First-principles data

| Formula | Space group | Functional | Remark | Formation energy from the elements [eV atom⁻¹] |
|---|---|---|---|---|
| La2Cu2AlGa5 | Amm2 | r2SCAN | - | -0.6 |
| Ta8Rh | I4/mmm | r2SCAN+SOC | doubtful: it includes the strain energy of another functional's geometry | -0.2 |
| Zr3Pt4As4 | I-42m | r2SCAN | - | -0.9 |
| BaSe2O5 (barium diselenite) | C2/c | LDA | doubtful: it includes the strain energy of another functional's geometry | -1.7 |
| SrAuAs | I41md | MACE-MPA-0 (machine-learned potential) | - | -0.9 |
| Nb4S5Se3 | Cm | LDA | doubtful: it includes the strain energy of another functional's geometry | -1.0 |
| CoZn4Zr | Pmma | rMS-RPBEl | doubtful: it includes the strain energy of another functional's geometry | -0.2 |
| Sb3Sc4Te | Cmmm | PET-OMat-S (machine-learned potential) | - | -1.0 |
| Br2Cl2F2K2Si | Fmmm | PBEsol | - | -2.0 |
| AlGaIn2Se3Te | Pm | MACE-MPA-0+D3(BJ) (machine-learned potential) | - | -0.5 |
| Ta3TiV6W2 | R3m | PET-OMAD-S (machine-learned potential) | - | -0.1 |
| Co3Si | Pmmn | PBEsol | - | -0.3 |